Task: estimate the HSE06@PBE result for MgCdS2O8 (Amm2).
Answer: computed largest energy gap near the Fermi level 5.783 eV and computed E_LUMO − E_HOMO 5.783 eV

Q: What does r²SCAN+D3(BJ) give for the (11-20) surface of Li3As (P6/mmm, hexagonal) (4.5 Å slab) (remark: doubtful: it includes the strain energy of another functional's geometry)?
A: The surface energy per unit area is 0.54 J/m².

Q: What does SevenNet-l3i5 (machine-learned potential) give for N substituting for C in Nb2CP (P63/mmc) (1 in 8)?
A: The substitution energy E_sub is -0.75 eV.

Q: What does DFT (PBE) give for S replacing Se (site 2 of 3) in Ga4TeSe3 (P3m1, trigonal) (sublattice concentration 1/12) (remark: doubtful: it includes the strain energy of another functional's geometry)?
A: The substitution energy E_sub is -0.02 eV.

Task: estimate the PBE+D3(BJ) result for a neutral O vacancy (next to 2 Cu and 2 Sn) in CuSn3O4 (Pmm2) (32-atom cell, from the pure elements).
Answer: defect formation energy 2.17 eV

Task: estimate the PBE0@PBE result for the (11-20) surface of ZrSiC2 (R3m, rhombohedral) (9.9 Å slab).
Answer: computed direct gap E_g,dir 2.309 eV

Q: What does DFT (PBE) give for the (11-20) surface of hexagonal diamond Si (P63/mmc) (11.4 Å film, hydrogen-capped)?
A: The electron affinity (EA) is 3.51 eV.

Q: What does DFT (PBEsol) give for Sb substituting for Sn in GeSiCSn (P3m1) (1 in 9)?
A: The near-Fermi-level density of states (DOS, window half-width ≈ 0.4 eV) is 0.142 states/eV per atom.

Task: estimate the DFT (PBEsol) result for B1 CdO.
Answer: near-Fermi-level density of states (DOS, window half-width ≈ 0.4 eV) 0.282 states/eV per atom

Q: What does DFT (PBE) give for a sheet of V3ReS8?
A: The mean nearest-neighbour (NN) spacing is 2.351 Å, the out-of-plane distance between the outermost atoms is 3.034 Å, the unit-cell edge length a is 6.314 Å and the V–neighbour distance averaged over the 6 closest atoms is 2.353 Å.

Task: estimate the r2SCAN meta-GGA result for the (110) surface of MgTaN2 (P4/mmm) (10.9 Å film) (remark: doubtful).
Answer: work function φ 2.55 eV

Q: What does DFT-LDA give for ZrSi5N8 (I-4, tetragonal)?
A: The computed largest energy gap near the Fermi level is 3.303 eV and the computed E_LUMO − E_HOMO is 3.303 eV.

Task: estimate the AM05 result for a (001) film of NiH (about 7 Å thick) (remark: doubtful).
Answer: near-Fermi-level density of states (DOS, window half-width ≈ 0.2 eV) 0.539 states/eV per atom

Task: estimate the DFT-LDA result for Cu replacing Mg (site 1 of 4) in Mg4GeSiO8 (Ima2, orthorhombic) (sublattice concentration 1/8) (remark: doubtful: it includes the strain energy of another functional's geometry).
Answer: substitution energy E_sub 4.83 eV

Q: What does r2SCAN meta-GGA give for ZrSi2N4 (P21/m, monoclinic) (remark: doubtful)?
A: The hole effective mass m_h* harmonically averaged over directions is 1.518 m_0.

Q: What does DFT-LDA give for neutral Mg on the Ta site in MgTaNbO6 (P-421m, tetragonal) (36 atoms per supercell, pure elements as reference) (remark: doubtful: it includes the strain energy of another functional's geometry)?
A: The defect formation energy is 8.69 eV.